Calculated properties

Within optB86b-vdW, ZrSe2S (P21/m) is found to have a net magnetic moment of 0.00 μB per atom.
Within HSE06, RbLaSi2Te2O12 (P-3) is found to have a calculated band gap of 5.45 eV.
NaTaW3O12 (R-3c) was studied in HSE06, where its calculated band gap equals 4.44 eV.
the (20-1) Gd2GaHf3N3 surface (C2/m) was studied in r2SCAN, where its surface energy equals 2.07 J/m².